crystal, symmetry, method, result
In3Ba12O4, "Im-3, no. 204", r2SCAN+rVV10, "optical dielectric constant (real part, 633 nm) 1.7; imaginary dielectric function ε_2(633 nm) 8.9"
Ga5RuCo4, "P4/mmm, no. 123", DFT-r2SCAN, maximum spin moment within an atomic sphere 0.83 Bohr magnetons
Tl6I5Cl, "C2/m, no. 12", r2SCAN+rVV10, average atomic basin volume of thallium from Bader analysis 33.4 Å3; average atomic basin volume of iodine from Bader analysis 49.3 Å3; average atomic basin volume of chlorine from Bader analysis 33.2 Å3
RbBrCl4, "P-1, no. 2", DFT-HSE06, calculated energy band gap 3.06 eV
C21H36O8, P1, r2SCAN+SOC, valence-band spin splitting 0.00 meV; conduction-band spin splitting 0.00 meV
Ga2InSr, "Pnma, no. 62", DFT-r2SCAN, Drude plasma energy ħΩ_p 3.17 eV; RMS Fermi velocity 5.47 ×10⁵ m/s; ρλ 28.2 ×10⁻¹⁶ Ω m²; minimum unscreened plasma frequency 2.15 eV; Drude plasma energy (maximum over directions) 4.43 eV; ρ_0λ along the best axis 15.5 ×10⁻¹⁶ Ω m²
Al4Nb2Zr, "I4/mmm, no. 139", DFT-r2SCAN, number of 4d electrons per zirconium atom in filled states 3.0; barycentre of the filled part of the Zr 4d band referenced to the Fermi energy -1.75 eV; number of 4d electrons per niobium atom in filled states 4.4; barycentre of the filled part of the Nb 4d band referenced to the Fermi energy -2.16 eV; number of 3p electrons per aluminum atom in filled states 2.2; barycentre of the filled part of the Al 3p band referenced to the Fermi energy -3.03 eV
AmCl5, "P-1, no. 2", r2SCAN+rVV10, "unsigned on-site spin magnetic moment (Am, w/ SOC) 5.60 Bohr magnetons; total spin moment (SOC included) 5.85 μB per formula unit"
Pt2FeSc, "P4/mmm, no. 123", DFT-r2SCAN, "optical dielectric constant (real part, 633 nm) 6.0; imaginary dielectric function ε_2(633 nm) 22"
PdCoTiZr, "P4mm, no. 99", DFT-r2SCAN, interband imaginary permittivity ε″ at 0.5 eV 69; interband imaginary permittivity ε″ at 0.75 eV 54; interband imaginary permittivity ε″ at 1 eV 44; interband imaginary permittivity ε″ at 1.25 eV 30; interband imaginary permittivity ε″ at 1.5 eV 26; interband imaginary permittivity ε″ at 2 eV 18
C11H7N5, Cc, r2SCAN+rVV10, 11 component of the elastic stiffness tensor in Voigt notation 32.1 GPa; 12 component of the elastic stiffness tensor in Voigt notation 16.3 GPa; 13 component of the elastic stiffness tensor in Voigt notation 4.3 GPa; 22 component of the elastic stiffness tensor in Voigt notation 29.9 GPa; 23 component of the elastic stiffness tensor in Voigt notation 3.4 GPa; 33 component of the elastic stiffness tensor in Voigt notation 21.0 GPa
CaCm2H8, "Immm, no. 71", DFT-r2SCAN, calculated E_g^SOC 0.46 eV